{"compound": "the product complex of the gas-phase ligand exchange RhCl(CO)2 + Zn(C2H5)2 → Rh(C2H5)(CO)2 + Zn(C2H5)Cl", "system": "singlet", "method": "PW6B95-D3(BJ)//ωB97X-D3(BJ)", "remark": "not checked against measurements", "298 K enthalpy referenced to the isolated reactants [kJ mol⁻¹]": -162.4}
{"compound": "pre-reaction complex of the gas-phase protolysis InCl3 + N2H4 → In(NH2NH)Cl2 + HCl", "system": "singlet state", "method": "PBE0-D3(BJ)//ωB97X-D3(BJ)", "remark": "not checked against measurements", "298 K enthalpy referenced to the isolated reactants [kJ mol⁻¹]": -124.6}